Simulation summary

Within ωB97M-V//ωB97X-D3(BJ), the TiCl + H⁻ channel of DEA to gaseous TiHCl (remark: not checked against measurements) is found to have a thermodynamic threshold (T = 0 K) of 2.08 eV. Within r2SCAN, the Si-terminated (001) surface of MnP-type NiSi with one N adatom per supercell (slab cut with (Ni) as the second layer, 0.59 Å beneath the top one, surface area per cell 103 Å²) (remark: the bare face reconstructs in this cell) is found to have a mean Ni-N bond length between added atoms and substrate of 2.04 Å and a mean Si-N bond length between added atoms and substrate of 1.71 Å. brookite TiO₂:Sn (6 Sn_Ti in 8 f.u.) (one special quasirandom structure, stress-free) was studied in r2SCAN+rVV10 (remark: this method missed its lab check; these methods wrongly put other TiO2 phases below rutile; the brookite cell's phonons weren't tested), where its E − E_rutile equals 133.7 meV per formula unit. gaseous Ti(OtBu)2 (name: bis(tert-butoxo)titanium) was studied in r2SCAN-D4//ωB97X-D3(BJ) (remark: the singlet is spin-contaminated, so the true gap is probably about twice this), where its singlet–triplet electronic energy gap (ES − ET) equals 0.42 eV. Within ωB97X-D3(BJ), gaseous MoCl2(OMe)⁺ (triplet, cation of: dichloro(methoxo)molybdenum) is found to have a Hirshfeld charge on Mo of 0.90 e, a Hirshfeld charge per Cl atom of -0.03 e, a net Hirshfeld charge on the methoxide ligand of 0.16 e, a Hirshfeld spin population on the Mo atom of 1.80, a Hirshfeld spin population per Cl atom of 0.11 and a methoxido ligand spin population from Hirshfeld analysis of -0.03. the gas-phase reaction Cu(EtCp)2 → Cu(EtCp) + EtCp was studied in r2SCAN-D4//PBE0-D3(BJ) (remark: not checked against measurements; the functionals disagree widely), where its bond dissociation energy at 298 K (as an enthalpy) equals 250.6 kJ mol⁻¹. Within r2SCAN on r2SCAN+rVV10 geometries, a surface O atom (bonded to Al, and to Mo of the adsorbate; 0.6 Å above the adsorbate-free surface's top heavy atom) beside the adsorbed product of the step O-H* + MoCl5 → O-MoCl4* + HCl on hydroxylated (0001) surface of α-Al₂O₃ with a bridging OH density of 15.3 nm⁻² (θ = 0.73 nm⁻²) (remark: the product may have lower forms) is found to have a ground-state QTAIM charge of O of -0.96 e and a final-state partial charge on O from Bader analysis, including the charge of the core hole of -0.64 e. Within PBE0-D3(BJ)//ωB97X-D3(BJ), the gas-phase formation of Mo(OOH)Cl₄ and HCl from MoCl₅ and H₂O₂ by protonolysis (remark: the same calculation in ωB97M-V missed its lab check on activation energies) is found to have an activation enthalpy ΔH‡ at 298 K for the doublet pathway from isolated reactants of 11.8 kJ mol⁻¹. An O atom (bonded to 1 In, 1 Ga and 1 Zn; to 2 In, 1 Ga and 1 Zn without the defect; 2.23 Å from the defect) at an O vacancy holding one H (charge -1; as H on metal; the missing O was bonded to 1 In and 2 Ga; nearest metals Ga at 1.7 Å, Ga at 1.8 Å, In at 2.5 Å, Ga at 3.4 Å and Zn at 3.4 Å) in a-InGaZnO₄ (cooling rate 270 K/ps) was studied in r2SCAN (remark: not checked against measurements; a learned potential made the glass; metals trap two of the electrons, and in HSE06 such forms are almost never as stable as charge +1; includes a lasting rearrangement of the glass; without the cell's charged background, about 0.2 eV higher per unit of positive charge; with the core hole its sign may differ), where its initial-state O 1s core-level shift (CLS) from the mean O binding energy in the defect-free film equals 0.24 eV and its ΔEB(O 1s, initial state) with respect to the same site in the defect-free cell equals -0.13 eV. The As(C) defect in cubic diamond (carbon) (defect charge 0, electron spin 1/2, point symmetry close to C_3v) was studied in HSE06 (remark: the cell is far too small for this state), where its sum of As atomic spin populations equals 0.08 electrons and its sum of C atomic spin populations equals 0.92 electrons. The Liᵢ defect in cobalt disilicide (CoSi₂) (space group Fm3̄m) was studied in r2SCAN, where its Bader charge on Li equals 0.83 e, its magnetic moment on the Li atom equals 0.0 μ_B, its relaxation volume equals 4.7 Å^3, its closest Li-Si contact equals 2.39 Å and its closest Li-Co contact equals 2.63 Å. The reaction Si-O + H2O → Si-OH + H-O of one molecule with one Si-O bond in low-density amorphous SiO₂ (for one 1.63 Å Si–O bond chosen for its low-energy transition state, attacked Si coordinated by 4 O, leaving O by 2 Si, Si–O–Si angle 125°) was studied in PBE0-D3(BJ) on r2SCAN+rVV10 geometries (remark: barely checked against measurements; the glass is a bond-switching model; probably about 0.2 eV too low, to judge by coupled cluster on molecules), where its ΔE‡ (relative to the separated gas molecule and glass) equals 0.49 eV and its reaction barrier measured from the molecule's most stable state beside the bond equals 0.96 eV. Within r2SCAN+rVV10, the band of the Si-C stretch of CH bonded to C and Si (mixed with the motion of the slab's own bonds; 2 modes per cell) at the reacting site after the step C2H2(g) → C2H2* (at the two atoms of one dimer (bare Si and bare Si)) on otherwise H-covered 3C-SiC(001)-2×1 (1.5 nm² cell) (remark: not checked against measurements; the product may have lower forms; less sure, as it couples to atoms that were held) is found to have an IR intensity per cell with the field normal to the surface of 11 km/mol. Within rev-vdW-DF2, interstitial O inside the layer in free-standing monolayer 2H-MoSe2 (remark: not checked against measurements) is found to have a defect formation energy in the neutral charge state, with the chemical potential set by O₂ gas of -0.07 eV. Within B2GP-PLYP-D3(BJ)//ωB97X-D3(BJ), the gas-phase dissociative ionization e⁻ + Ru(C4H6)(CO)3 → Ru(CO)3⁺ + 1,3-C4H6 + 2 e⁻ (ligand: butadiene) (remark: not checked against measurements) is found to have a thermodynamic threshold (T = 0 K) of 10.69 eV. Within harmonic transition-state theory on r2SCAN+rVV10//rev-vdW-DF2, AlHF₂* → AlHF* + F* on W(110) (remark: the same calculation in rev-vdW-DF2 missed its lab check on barriers) is found to have a log10(kf/s⁻¹) at 200 °C of 7.0, a log10(kf/s⁻¹) at 300 °C of 8.1, a log10(kf/s⁻¹) at 400 °C of 8.8, a 300 °C reverse rate constant per site at unit coverages, log10(k/s⁻¹) of 10.3 and a log10 of the reaction probability per incident gas molecule at 300 °C of 0.0.